First-principles data

Compound  Space group  Case  Method  ΔEf [eV]
TiMg2SiO6  Cm, No. 8  neutral Mg vacancy (6-fold site), 30-atom cell, μi = μi(pure element)  SevenNet-l3i5+D3(BJ) (machine-learned potential)  7.8
C15 HfV2  Fd-3m  neutral Hf vacancy, 24-atom cell, V-rich  PBEsol  3.6
NbTaLiNaO6  R3, No. 146  neutral Nb-on-Na antisite defect, 40-atom cell, μi = μi(pure element)  SevenNet-l3i5 (machine-learned potential)  3.2
Ga2SeS  -  neutral Se-on-Ga antisite defect (next to 1 Ga, 1 S and 2 Se) in a sheet, 36-atom cell, μi = μi(pure element)  PBE  2.8
CdMgF4  P4/mmm, No. 123  neutral Mg vacancy, 24-atom cell, μi = μi(pure element)  PBEsol  11.2
ZrHfO4  Pc, No. 7  neutral native O interstitial, 24-atom cell, μi = μi(pure element)  MACE-MPA-0 (machine-learned potential)  1.7
Mo2SBr2  Cmcm, No. 63  neutral native S interstitial, 30-atom cell, μi = μi(pure element)  r²SCAN+D3(BJ)  1.1
beta-MoB2  -  neutral interstitial H, 24-atom host supercell, Mo-rich regime  r2SCAN  1.1